Computed values

Crystal	Case	Functional	Remark	Distance along the interface normal from the film's last cations to the 1st electrode layer [Å]	Buckling of the interfacial electrode plane [Å]	Area-normalized Bader charge of the adjacent half-electrode [e/nm²]	Average Bader charge per O atom in the film's outermost O layer [e]	Height of the film's outermost O atom relative to its last cation plane [Å]
a shorted capacitor of polar (Pca21) Hf0.5Zr0.5O2 (001) between Ti-ended TiN(111) electrodes	8 cation planes thick, ordered alloy, rock-salt TiN strained to fit the film, abrupt single-domain model, polarization counted from cubic fluorite, with W in place of the metal of the electrode's first plane at its top interface, polarized away from the top interface, at the interface that the polarization points toward	r²SCAN+rVV10	not checked against measurements; the film became distorted at an interface; the film reconstructed here	2.64	0.22	5.54	-1.41	1.56
tetragonal (P4mm) BaTiO3(001) sandwiched between short-circuited Pt(001) electrodes	17 cation planes thick, ending in BaO, fcc Pt strained to fit the film, abrupt single-domain model, with Sr in place of all the outermost cations at its top interface, polarized toward the top interface, at the interface that the polarization points toward	r²SCAN+rVV10	not checked against measurements	2.91	0.12	-1.63	-1.21	0.06